First-principles data

r²SCAN+DMFT at 600 K with no U on the anions gives Sc8Hf3TaN12 (space group No. 12) (double counting: following, bands: r2scan, kelvin: 600, wavelength: 633) a paramagnetic gap from the DMFT optics calculation of 0.0 eV, a DMFT-calculated reflectivity R at λ = 633 nm of 75 %, a DMFT absorption coefficient at 633 nm of 37.1 per μm, an optical spectral weight ratio SW_DMFT/SW_band (0.5 eV cutoff) of 100 %, a DMFT solar absorptance of a flat metal surface of 34 % and a DMFT-calculated visible light transmission (VLT) through a 10 nm layer of 89 %.